{"compound": "ZrPdSn", "space_group": "F-43m", "method": "PET-OMAD-S (machine-learned potential)", "energy of formation [eV/atom]": -0.8}
{"compound": "V4GaGeC2", "space_group": "#187", "method": "DFT-HSE06", "energy of formation [eV/atom]": -0.6}
{"compound": "V2Pt2S6TeSe", "space_group": "#8", "method": "r2SCAN+D3(BJ)", "energy of formation [eV/atom]": -0.7}
{"compound": "Ag2HgGeS3Se", "space_group": "#8", "method": "DFT-HSE06", "energy of formation [eV/atom]": -0.3}